{"formula": "BaSc2Se4", "sg": "Pnma", "xc": "r2SCAN+rVV10", "effective hole mass parallel to a [m_e]": 0.30, "hole effective mass along [001] [m_e]": 1.2, "m*_h,b [m_e]": 1.7}
{"formula": "BaO18V13", "sg": "P1", "xc": "r2SCAN+U", "net magnetization [μB/atom]": 0.00}
{"formula": "LuNiBC", "sg": "P4/nmm", "xc": "r²SCAN", "number of electrons in occupied 5d states per Lu atom": 2.0, "number of electrons in occupied 4f states per Lu atom": 14, "centroid of the occupied Lu 4f PDOS (E_F = 0) [eV]": -4.00, "number of electrons in occupied 3d states per Ni atom": 8.8, "centroid of the occupied Ni 3d PDOS (E_F = 0) [eV]": -2.45, "number of electrons in occupied 2p states per B atom": 2.6}
{"formula": "argyrodite Cu8S6Si", "xc": "r²SCAN", "avg. Bader vol. (Cu) [Å^3]": 12.7, "avg. Bader vol. (Si) [Å^3]": 5.3, "avg. Bader vol. (S) [Å^3]": 20.7}